Calculated properties

amorphous HfO2/monolayer WS2 stack, O atom (bonded to 3 Hf at 2.00 to 2.30 Å; 3.5 Å from the defect's centre; 6.7 Å into the amorphous HfO2 from the interface) at an O vacancy (charge +2; 6.2 Å into the amorphous HfO2 from the interface) in a stack
functional: PBEsol ΔSCF on HSE06+D3(BJ) geometries
remark: atoms' shifts narrowly missed their lab check; one small model of the interface; includes a wider rearrangement of the stack
XPS binding-energy shift of O 1s from the same atom's defect-free value: 0.84 eV
O 1s chemical shift due to initial-state effects, relative to the same atom in the defect-free system: 0.81 eV
final-state (screening) contribution to the O 1s binding energy shift relative to the same atom in the defect-free structure: 0.03 eV

non-crystalline Al2O3 on (001)-oriented In2O3 in the bixbyite structure, O atom (bonded to 1 H at 0.99 Å and 2 In at 2.26 to 2.30 Å; bonded to the added H; 4.5 Å into the bixbyite In2O3 from the interface) at Mg on In's site with added H (charge 0; 3.8 Å into the bixbyite In2O3 from the interface) in a stack
functional: r2SCAN ΔSCF on HSE06 geometries
remark: atoms' shifts narrowly missed their lab check; one small model of the interface
XPS binding-energy shift of O 1s from the same atom's defect-free value: 1.55 eV